Simulation summary

Task: estimate the r2SCAN on r2SCAN+rVV10 geometries result for a slab model of the monoclinic Hf0.5Zr0.5O2 (001) surface (P21/c, free-standing, 6 cation layers) (Hf and Zr in alternate planes, 2×1 cell, bare, doped with 1 La for Hf and 1 interstitial H per 53 Å² cell, dopants in the second cation layer at the face with the lower vacuum level before doping) (remark: not checked against measurements; includes a move of the H to the surface).
Answer: dopant formation energy with H2O and hexagonal La2O3 as sources and monoclinic HfO2 as sink 0.228 eV per La and Δ(ΔE_vac) on doping (higher minus lower vacuum-level face of the undoped film) 0.30 eV

Task: estimate the LDA on r2SCAN+rVV10 geometries result for a free-standing (01-12)-cut membrane of corundum-structured Al2O3 (R-3c) comprising 8 cationic layers (hkl referred to a 4.8×4.8×13.0 Å cell, p(2×2) surface cell, clean surfaces, 1 La substituting Al per 97 Å², dopants at the film centre) (remark: not checked against measurements).
Answer: solution energy (taking up hexagonal La2O3 and giving off corundum) 3.715 eV per La and absolute value of the change in the vacuum potential jump on dopant incorporation 0.29 eV